Simulation summary

Crystal, Symmetry, Case, Theory, Remark, Result
trigonal Ti₂₄CuC₉N₁₂, "P3̄m1, #164", spin polarisation off, r²SCAN, -, formation energy from the elements -1.40 eV per atom
Ti4CoBe3, R-3m, -, r²SCAN, -, net spin moment 0.00 μB per atom
rhombohedral YThN₂, "R3̄m, #166", (101̄7) surface, r2SCAN+rVV10, -, surface energy σ 1.60 J m-2
Zn5In2Sn5N12, Cm, -, r2SCAN+rVV10, -, formation energy from the elements -0.12 eV per atom
cubic Cs₂CeCuF₆, "Fm3̄m, #225", -, "r2SCAN, with the LDA for the positron", -, positron bulk lifetime τ_b 180 ps
orthorhombic Sr₂Rh₃, "Cmce, #64", -, r²SCAN, the magnetic order is undecided, net spin moment 0.06 μB per atom
orthorhombic AuAlF₈, "Pccn, #56", -, HSE, -, calculated VBM–CBM gap 3.70 eV
AlGeTe, P-3m1, -, r2SCAN+D4, -, crystal density 4.45 g/cm3; decomposition energy (negative if stable) -35 meV per atom